{"formula": "TiRuAl", "sg": "Cmcm", "xc": "r²SCAN", "electronic density of states near the Fermi level (within about 0.2 eV) [states/eV per atom]": 0.590, "ħω_p (directional average) [eV]": 4.440, "product of resistivity and electron mean free path, averaged over directions [10⁻¹⁶ Ω m²]": 12.10}
{"formula": "LaCoCd5", "sg": "No. 123", "xc": "WC", "electronic density of states near the Fermi level (within about 0.2 eV) [states/eV per atom]": 1.036, "electron spin polarization in an energy window around EF [%]": -20.71, "maximum spin magnetic moment on a single atom [Bohr magnetons]": 1.068}
{"formula": "LaAuPdGe2", "sg": "No. 119", "xc": "GGA-PBEsol", "electronic density of states near the Fermi level (within about 0.2 eV) [states/eV per atom]": 0.376, "polycrystalline shear modulus in the Voigt-Reuss-Hill approximation [GPa]": 42.63, "Young's modulus (Voigt–Reuss–Hill average) [GPa]": 113.5, "stiffness matrix element C11 [GPa]": 170.1, "stiffness matrix element C12 [GPa]": 58.08, "stiffness matrix element C13 [GPa]": 97.61}
{"formula": "Ba2NbSnO6", "sg": "No. 123", "xc": "GGA-PBEsol", "electronic density of states near the Fermi level (within about 0.2 eV) [states/eV per atom]": 0.308, "polycrystalline shear modulus in the Voigt-Reuss-Hill approximation [GPa]": 81.71, "Young's modulus (Voigt–Reuss–Hill average) [GPa]": 197.6, "stiffness matrix element C11 [GPa]": 241.1, "stiffness matrix element C12 [GPa]": 41.12, "stiffness matrix element C13 [GPa]": 55.95}
{"formula": "Y3InN", "sg": "Pm-3m", "case": "+1.5% biaxial strain in the (001) plane", "xc": "AM05", "electronic density of states near the Fermi level (within about 0.2 eV) [states/eV per atom]": 0.394, "strain energy [meV/atom]": 6.179, "mean biaxial stress (tension positive) [GPa]": 2.916}
{"formula": "LiAuTe2", "sg": "No. 156", "xc": "OFR2", "electronic density of states near the Fermi level (within about 0.2 eV) [states/eV per atom]": 0.579, "mean Fermi velocity ⟨vF⟩ [10⁵ m/s]": 5.245}
{"formula": "Ni2SnIn", "sg": "No. 123", "xc": "GGA-PBEsol", "electronic density of states near the Fermi level (within about 0.2 eV) [states/eV per atom]": 0.325, "mean Fermi velocity ⟨vF⟩ [10⁵ m/s]": 7.121, "polycrystalline shear modulus in the Voigt-Reuss-Hill approximation [GPa]": 33.76, "Young's modulus (Voigt–Reuss–Hill average) [GPa]": 93.28, "stiffness matrix element C11 [GPa]": 182.3, "stiffness matrix element C12 [GPa]": 96.66}
{"formula": "Ru2Al3", "sg": "No. 139", "xc": "LDA", "electronic density of states near the Fermi level (within about 0.2 eV) [states/eV per atom]": 0.280}
{"formula": "ZnZr", "sg": "No. 129", "xc": "HSE", "electronic density of states near the Fermi level (within about 0.2 eV) [states/eV per atom]": 0.522, "mean Fermi velocity ⟨vF⟩ [10⁵ m/s]": 4.768}
{"formula": "Bi2Te5", "sg": "C2/m", "xc": "optB86b-vdW", "electronic density of states near the Fermi level (within about 0.2 eV) [states/eV per atom]": 0.151}
{"formula": "W2GaC", "sg": "No. 160", "xc": "LDA", "electronic density of states near the Fermi level (within about 0.2 eV) [states/eV per atom]": 0.612, "mean Fermi velocity ⟨vF⟩ [10⁵ m/s]": 4.399}
{"formula": "CoSi", "sg": "P21/c", "xc": "HSE", "electronic density of states near the Fermi level (within about 0.2 eV) [states/eV per atom]": 0.067}